First-principles data

gas-phase dissociative ionization e⁻ + HfMeCl → HfMe + Cl⁺ + 2 e⁻; PBE0-D3(BJ)//ωB97X-D3(BJ) (remark: not checked against measurements); thermochemical threshold at 0 K 18.17 eV
gas-phase dissociative electron attachment e⁻ + ZnEt2(NH3) → ZnEt(NH3)⁻ (as loosely held pieces) + C2H5; PBE0-D3(BJ)//ωB97X-D3(BJ) (remark: not checked against measurements); thermochemical threshold at 0 K 2.05 eV
gas-phase negative ion formation via e⁻ + GeOF → GeO + F⁻; ωB97M-V//ωB97X-D3(BJ) (remark: not checked against measurements); thermochemical threshold at 0 K -0.74 eV
Cl-loss channel forming TeO2Cl⁻ in DEA to gaseous TeO2Cl2; CCSD(T)//ωB97X-D3(BJ) (remark: not checked against measurements); thermochemical threshold at 0 K -2.18 eV
O⁻ formation from gaseous Ti(O)H2 by electron-induced ion-pair dissociation, leaving a rearranged TiH2⁺ fragment; r2SCAN-D4//ωB97X-D3(BJ) (remark: not checked against measurements); thermochemical threshold at 0 K 12.61 eV
gas-phase dissociative electron attachment e⁻ + Mo(NMe2) → Mo + NMe2⁻; r2SCAN-D4//ωB97X-D3(BJ) (remark: not checked against measurements); thermochemical threshold at 0 K 1.66 eV
gas-phase dissociative electron attachment e⁻ + triaz → CH3CHNNNCH(CH3)2⁻ + CH3, parent molecule: the neutral radical of the 1,3-diisopropyltriazenido ligand; PBE0-D3(BJ)//ωB97X-D3(BJ) (remark: not checked against measurements); thermochemical threshold at 0 K 1.08 eV
gas-phase electron-impact dissociative ionization e + ScOCl → ScCl⁺ + O + 2e; PBE0-D3(BJ)//ωB97X-D3(BJ) (remark: not checked against measurements); thermochemical threshold at 0 K 13.37 eV
gas-phase dissociative electron attachment e⁻ + SiH2(iPr) → SiH(iPr)⁻ + H; r2SCAN-D4//ωB97X-D3(BJ) (remark: not checked against measurements); thermochemical threshold at 0 K 2.02 eV
the gas-phase ion-pair formation e⁻ + BHCl → BCl⁺ + H⁻ + e⁻; ωB97M-V//ωB97X-D3(BJ) (remark: not checked against measurements); thermochemical threshold at 0 K 11.77 eV
e + Sc(NH2) → Sc+ + NH2- + e (ion-pair production, gas phase); B2GP-PLYP-D3(BJ)//ωB97X-D3(BJ) (remark: not checked against measurements; spin-contaminated); thermochemical threshold at 0 K 9.39 eV
gas-phase ion-pair formation e⁻ + GaH2(SMe) → GaH2⁺ + SMe⁻ + e⁻; PBE0-D3(BJ)//ωB97X-D3(BJ) (remark: not checked against measurements); thermochemical threshold at 0 K 8.83 eV
gas-phase dissociative electron attachment e⁻ + GaMe2(tBu) → GaMe(tBu)⁻ + CH3; B2GP-PLYP-D3(BJ)//ωB97X-D3(BJ) (remark: not checked against measurements); thermochemical threshold at 0 K 2.06 eV
gas-phase dissociative ionization e⁻ + FeCpH(CO)2 → FeCp(CO)2⁺ + H + 2 e⁻; ωB97M-V//ωB97X-D3(BJ) (remark: not checked against measurements); thermochemical threshold at 0 K 9.43 eV
the gas-phase dissociative ionization e⁻ + Y(NH2)3 → Y(NH2)2⁺ + NH2 + 2 e⁻; CCSD(T)//ωB97X-D3(BJ) (remark: not checked against measurements); thermochemical threshold at 0 K 9.73 eV
O-loss channel forming RuBr2⁻ in DEA to gaseous RuOBr2; B2GP-PLYP-D3(BJ)//ωB97X-D3(BJ) (remark: not checked against measurements; a ground state's spin is unsure); thermochemical threshold at 0 K 2.03 eV